1. InS, sheet, two layers, parallel, S over S: PBE+D3(BJ) CBM depth below vacuum 4.64 eV
2. WSSe, nanosheet, bilayer, 180° twist, S above a hollow site: DFT-LDA (remark: doubtful) CBM depth below vacuum 3.55 eV
3. indium(II) selenide, nanosheet, 2L, θ = 180°, Se atop Se: PBE+D3 CBM depth below vacuum 4.55 eV
4. gallium monosulfide, nanosheet, 2L, θ = 180°, S atop S: LDA+SOC CBM depth below vacuum 4.13 eV
5. tungsten(IV) telluride, nanosheet, bilayer, 180° twist, Te above a hollow site: DFT-LDA CBM depth below vacuum 3.86 eV
6. GeBi2Te4, nanosheet, two monolayers in the same orientation, tellurium above bismuth: rev-vdW-DF2 CBM depth below vacuum 4.38 eV
7. BiSbSe2Te, sheet: DFT-LDA CBM depth below vacuum 4.83 eV
8. HfSSe, nanosheet: PBE+D3(BJ) CBM depth below vacuum 5.00 eV
9. platinum(IV) selenide, nanosheet, bilayer, one layer rotated by 180°, Se over deeper-lying Se: PBE+D3(BJ) (remark: doubtful) CBM depth below vacuum 4.46 eV
10. MoS2, sheet: optB88-vdW CBM depth below vacuum 4.39 eV
11. Y2Te2Se, nanosheet: DFT-LDA CBM depth below vacuum 5.16 eV
12. stannic sulfide, nanosheet, two monolayers in the same orientation, sulfur above tin: DFT-LDA CBM depth below vacuum 5.76 eV
13. BiSbSeTe2, nanosheet, two monolayers stacked with a 180° twist, tellurium above selenium: r2SCAN+rVV10 (remark: doubtful) CBM depth below vacuum 4.29 eV
14. PbHgTe2, nanosheet, two monolayers in the same orientation, tellurium above mercury: r2SCAN+D3(BJ) (remark: doubtful) CBM depth below vacuum 4.74 eV
15. MoSeTe, nanosheet, two monolayers stacked with a 180° twist, tellurium above selenium: r2SCAN meta-GGA (remark: doubtful) CBM depth below vacuum 5.02 eV
16. ScSbTe3, nanosheet, two monolayers in the same orientation, tellurium above antimony: r2SCAN+D3(BJ) (remark: doubtful) CBM depth below vacuum 3.44 eV
17. boron monophosphide, nanosheet, parallel-stacked bilayer with B in the hollow position: DFT-LDA (remark: doubtful) CBM depth below vacuum 4.58 eV
18. Sb2SeTe2, nanosheet, two monolayers stacked with a 180° twist, selenium above antimony: PBE+D3 (remark: doubtful) CBM depth below vacuum 3.79 eV
19. BN, sheet, two layers, turned 180°, N over a hollow: r2SCAN+rVV10 CBM depth below vacuum 1.29 eV
20. indium(II) telluride, nanosheet, two monolayers stacked with a 180° twist, tellurium above indium: PBE+D3 CBM depth below vacuum 4.09 eV
21. hafnium(IV) selenide, nanosheet, two monolayers stacked with a 180° twist, selenium above hafnium: revTPSS (remark: doubtful) CBM depth below vacuum 5.13 eV
22. MoSTe, nanosheet: optB88-vdW (remark: doubtful) CBM depth below vacuum 3.67 eV
23. cadmium dichloride, nanosheet, 2L, θ = 180°, Cl atop Cl: HSE06 hybrid DFT CBM depth below vacuum 3.71 eV
24. InGaSeTe, sheet, two layers, parallel, Se over a hollow: r2SCAN+D3(BJ) (remark: doubtful) CBM depth below vacuum 4.51 eV